First-principles data

Crystal; Symmetry; Theory; V/N [Å^3/atom]
tetragonal BaHf2N3; I4/mmm, #139; DFT-PBEsol; 15.5